Zn2CdS2Se (space group P3m1, no. 156), neutral O_{i}, 24-site supercell, all Δμ = 0 relative to the elemental phases; MACE-MPA-0 (machine-learned potential) (remark: doubtful); formation energy: -0.42 eV
ordered Sc2Se1.5Te1.5 (space group P1, no. 1), neutral V_{Se} (site 1 of 2), 30-site supercell, all Δμ = 0 relative to the elemental phases; DFT-PBEsol; formation energy: 2.26 eV
AlGaCu (space group F-43m, no. 216), neutral Cu_{Ga}, 24-site supercell, all Δμ = 0 relative to the elemental phases; r2SCAN+D4 (remark: doubtful: it includes the strain energy of another functional's geometry); formation energy: 0.66 eV
FeB-type zirconium monosilicide, neutral V_{Zr}, Zr-rich case, periodic cell with 32 atoms; DFT-PBEsol; formation energy: 4.19 eV